Calculated properties

Crystal	Case	Theory	Remark	Peak cross-section of the O K-edge absorption (1st of 2 peaks) [Mb]	Peak cross-section of the O K-edge absorption (2nd of 2 peaks) [Mb]
amorphous phase of InGaZnO4 (270 K/ps quench)	O atom (neighbours Ga at 1.88 Å (which has 4 O), Ga at 1.97 Å (5 O), In at 2.24 Å (5 O), In at 2.55 Å (6 O)), non-defective cell, melt-quench realization 3, spectrum broadened by 1 eV, photon energies calibrated using the experimental ZnO peak	LAK with a full core hole on r2SCAN geometries	not checked against measurements; a learned potential made the glass	1.16	0.37